First-principles data

optB86b-vdW on r²SCAN geometries predicts that Ni diffusion via vacancies in tantalum mononitride (TaN) (space group P-6m2, #187) (on the Ta sublattice, in a pair with one Ta vacancy) (remark: not checked against measurements) has a binding energy of the solute–vacancy pair (positive values mean binding) of 0.41 eV.

PBEsol on r²SCAN geometries predicts that Sn diffusion via vacancies in nickel monosilicide (NiSi) (space group Pnma, #62) (Si sublattice, paired with V_Si, lattice parameters b < a < c) (remark: not checked against measurements) has a binding energy of the solute–vacancy pair (positive values mean binding) of 0.34 eV.

PBEsol on r²SCAN geometries gives Ta diffusion via vacancies in titanium trialuminide (TiAl3) (space group I4/mmm, #139) (on the Al sublattice, in a pair with one Al vacancy) (remark: not checked against measurements; a lower, disordered structure isn't counted; the host rearranges differently round the pair and the lone vacancy) a binding energy of the solute–vacancy pair (positive values mean binding) of 0.36 eV.

RPBE on r²SCAN geometries predicts that Rh diffusion via vacancies in copper dialuminide (CuAl2) (space group I4/mcm, #140) (on the Al sublattice, in a pair with one Al vacancy) (remark: not checked against measurements) has a binding energy of the solute–vacancy pair (positive values mean binding) of 0.17 eV.

PBEsol on r²SCAN geometries gives Mg diffusion via vacancies in ruthenium aluminide (RuAl) (space group Pm-3m, #221) (on the Al sublattice, in a pair with one Al vacancy) (remark: not checked against measurements; a structure wasn't relaxed in its final electronic state; the vacancy wasn't relaxed in its final electronic state) a binding energy of the solute–vacancy pair (positive values mean binding) of 0.26 eV.

RPBE on r²SCAN geometries predicts that Ni diffusion via vacancies in hafnium mononitride (HfN) (space group Fm-3m, #225) (on the N sublattice, in a pair with one N vacancy) (remark: not checked against measurements) has a binding energy of the solute–vacancy pair (positive values mean binding) of 0.10 eV.

RPBE on r²SCAN geometries predicts that Na diffusion via vacancies in nickel monoaluminide (NiAl) (space group Pm-3m, #221) (on the Al sublattice, in a pair with one Al vacancy) (remark: not checked against measurements) has a binding energy of the solute–vacancy pair (positive values mean binding) of 0.25 eV.

optB86b-vdW on r²SCAN geometries gives Cu diffusion via vacancies in titanium monocarbide (TiC) (space group Fm-3m, #225) (on the Ti sublattice, in a pair with one Ti vacancy) (remark: not checked against measurements) a binding energy of the solute–vacancy pair (positive values mean binding) of 1.96 eV.

RPBE on r²SCAN geometries predicts that W diffusion via vacancies in molybdenum disilicide (MoSi2) (space group I4/mmm, #139) (on the Mo sublattice, in a pair with one Mo vacancy) (remark: not checked against measurements; may not be converged with the cell's size; a structure wasn't relaxed in its final electronic state) has a binding energy of the solute–vacancy pair (positive values mean binding) of 0.04 eV.

PBEsol on r²SCAN geometries predicts that Co diffusion via vacancies in niobium mononitride (NbN) (space group P-6m2, #187) (on the N sublattice, in a pair with one N vacancy) (remark: not checked against measurements) has a binding energy of the solute–vacancy pair (positive values mean binding) of 1.15 eV.

PBEsol on r²SCAN geometries gives Mg migration by the vacancy mechanism in WC (space group P-6m2) (on W's site, paired with a vacancy of W) (remark: not checked against measurements; may not be converged with the cell's size) a binding energy of the solute–vacancy pair (positive values mean binding) of 0.66 eV.

optB86b-vdW on r²SCAN geometries gives Sn diffusion via vacancies in titanium disilicide (TiSi2) (space group Fddd, #70) (Si-site substitutional–vacancy pair, vacancy also on the Si site, a shortest and c longest axis) (remark: not checked against measurements) a binding energy of the solute–vacancy pair (positive values mean binding) of 0.39 eV.

optB86b-vdW on r²SCAN geometries predicts that La diffusion via vacancies in tungsten disilicide (WSi2) (space group I4/mmm, #139) (on the Si sublattice, in a pair with one Si vacancy) (remark: not checked against measurements; may not be converged with the cell's size) has a binding energy of the solute–vacancy pair (positive values mean binding) of 2.44 eV.

DFT (r2SCAN) gives Ni diffusion via vacancies in tantalum monocarbide (TaC) (space group Fm-3m, #225) (on the C sublattice, in a pair with one C vacancy) (remark: not checked against measurements) a binding energy of the solute–vacancy pair (positive values mean binding) of 0.08 eV.

RPBE on r²SCAN geometries predicts that Co diffusion via vacancies in hafnium (Hf) (space group P63/mmc, #194) (on the Hf sublattice, in a pair with one Hf vacancy) (remark: not checked against measurements) has a binding energy of the solute–vacancy pair (positive values mean binding) of 0.14 eV.

PBEsol on r²SCAN geometries gives Cu migration by the vacancy mechanism in RuTi (space group Pm-3m) (on Ti's site, paired with a vacancy of Ti) (remark: not checked against measurements; may not be converged with the cell's size) a binding energy of the solute–vacancy pair (positive values mean binding) of -0.49 eV.

DFT (r2SCAN) predicts that Cu diffusion via vacancies in ditantalum nitride (Ta2N) (space group P-31m, #162) (on the Ta sublattice, in a pair with one Ta vacancy) (remark: not checked against measurements) has a binding energy of the solute–vacancy pair (positive values mean binding) of 0.11 eV.

PBEsol on r²SCAN geometries gives Cr migration by the vacancy mechanism in Al3Sc (space group Pm-3m) (on Al's site, paired with a vacancy of Al) (remark: not checked against measurements) a binding energy of the solute–vacancy pair (positive values mean binding) of -0.04 eV.

RPBE on r²SCAN geometries predicts that Ru diffusion via vacancies in molybdenum phosphide (MoP) (space group P-6m2, #187) (on the Mo sublattice, in a pair with one Mo vacancy) (remark: not checked against measurements; a structure wasn't relaxed in its final electronic state) has a binding energy of the solute–vacancy pair (positive values mean binding) of 0.18 eV.

RPBE on r²SCAN geometries gives Si migration by the vacancy mechanism in Ti2AlC (space group P63/mmc) (on Al's site, paired with a vacancy of Al) (remark: not checked against measurements) a binding energy of the solute–vacancy pair (positive values mean binding) of 0.10 eV.

DFT (r2SCAN) gives Cu diffusion via vacancies in dititanium nitride (Ti2N) (space group P42/mnm, #136) (on the Ti sublattice, in a pair with one Ti vacancy) (remark: not checked against measurements) a binding energy of the solute–vacancy pair (positive values mean binding) of 0.42 eV.

optB86b-vdW on r²SCAN geometries predicts that Ti diffusion via vacancies in zirconium mononitride (ZrN) (space group Fm-3m, #225) (on the Zr sublattice, in a pair with one Zr vacancy) (remark: not checked against measurements) has a binding energy of the solute–vacancy pair (positive values mean binding) of 0.09 eV.

DFT (r2SCAN) predicts that W diffusion via vacancies in vanadium mononitride (VN) (space group P-6m2, #187) (substituting for V, as a complex with a vacant V site) (remark: not checked against measurements) has a binding energy of the solute–vacancy pair (positive values mean binding) of 0.51 eV.

PBEsol on r²SCAN geometries predicts that Ag diffusion via vacancies in titanium mononitride (TiN) (space group Fm-3m, #225) (on the N sublattice, in a pair with one N vacancy) (remark: not checked against measurements) has a binding energy of the solute–vacancy pair (positive values mean binding) of 0.04 eV.